Computed values

crystal & system & functional & remark & Gibbs energy change under standard-state conditions at 25 °C [kJ/mol] \\
\hline
the aqueous conversion of [Hg(NO3)2(H2O)4] (distorted octahedral, singlet, ligand bound by 2 O) to [Hg(NO3)2(H2O)3] (octahedral, singlet, ligand bound by 3 O) & balanced by liquid water; ligand, in any protonation state: nitrate & LC-ωPBE-D3(BJ)/SMD//B3LYP-D4 with no outer waters & not checked against measurements & -12.7 \\
aqueous conversion of [Ga(C4H13N3)(H2O)3]³⁺ (octahedral, singlet, ligand bound by 3 amine N) to [Ga(C4H14N3)(OH)(H2O)3]³⁺ (octahedral, singlet, ligand bound by 2 amine N, protonated at amine N) & balanced by liquid water; ligand, in any protonation state: diethylenetriamine & PBE0-D3(BJ)/SMD//B3LYP-D4 with no outer waters & not checked against measurements & 0.8 \\
aqueous conversion of [NbO(C2H3O2)(C2H4O2)(OH)2(H2O)] (distorted octahedral, singlet, ligand bound by 2 carboxyl O, protonated at carboxyl O) to [NbO(C2H3O2)(C2H4O2)(OH)2] (octahedral, singlet, ligand bound by 3 carboxyl O, protonated at carboxyl O) & balanced by liquid water; ligand, in any protonation state: acetate & ωB97M-V/SMD//B3LYP-D4 with no outer waters & not checked against measurements & 2.9 \\
aqueous conversion of [Fe(C10H12N2O8)]²⁻ (distorted octahedral, quintet, ligand bound by 2 amine N and 4 carboxyl O) to [Fe(C10H12N2O8)(H2O)]²⁻ (octahedral, quintet, ligand bound by 2 amine N and 3 carboxyl O) & balanced by liquid water; ligand, in any protonation state: ethylenediaminetetraacetate & PBE0-D3(BJ)/SMD//B3LYP-D4 with no outer waters & not checked against measurements & 18.3 \\
aqueous conversion of [Sr(C5H7O2)(OH)(H2O)5] (distorted dodecahedral, singlet, ligand bound by 2 carbonyl O) to [Sr(C5H7O2)(OH)(H2O)7] (capped square antiprismatic, singlet, ligand bound by 1 carbonyl O) & balanced by liquid water; ligand, in any protonation state: acetylacetonate & PBE0-D3(BJ)/SMD//B3LYP-D4 with no outer waters & not checked against measurements & 17.4 \\
aqueous conversion of [MoO(C5H7O2)(OH)2(H2O)] (distorted octahedral, doublet, ligand bound by 2 carbonyl O) to [MoO(C5H7O2)(OH)2] (square pyramidal, doublet, ligand bound by 2 carbonyl O) & balanced by liquid water; ligand, in any protonation state: acetylacetonate & LC-ωPBE-D3(BJ)/SMD//B3LYP-D4 with no outer waters & not checked against measurements & -6.5 \\
aqueous conversion of [Pd(SO4)2(H2O)2]²⁻ (square planar, singlet, ligand bound by 2 sulfuryl O) to [Pd(SO4)2(H2O)]²⁻ (square planar, singlet, ligand bound by 3 sulfuryl O) & balanced by liquid water; ligand, in any protonation state: sulfate & PBE0-D3(BJ)/SMD//B3LYP-D4 with no outer waters & not checked against measurements & -3.3 \\
aqueous conversion of [Bi(C2H8N2)(OH)(H2O)4]²⁺ (distorted pentagonal bipyramidal, singlet, ligand bound by 2 amine N) to [Bi(C2H8N2)(OH)(H2O)2]²⁺ (square pyramidal, singlet, ligand bound by 2 amine N) & balanced by liquid water; ligand, in any protonation state: ethylenediamine & PBE0-D3(BJ)/SMD//B3LYP-D4 with no outer waters & not checked against measurements & -16.6 \\